Sn3S5Se (R3), 2D form, 3-layer-thick film by PBE (remark: doubtful) -> conduction band minimum below the vacuum level 5.4 eV